Computed values

zincite (ZnO), rhodium incorporated on the zinc sublattice (Rh_Zn), charge 0, spin 3/2, about C3v symmetry, nucleus: Zn with 4 O at 1.96 to 1.98 Å, 3.27 Å from the atom with the most spin, mean of 6 alike
functional: PBEsol on HSE06 geometries
C_Q(⁶⁷Zn): -2.70 MHz
local spin population from Voronoi analysis: 0.010 electrons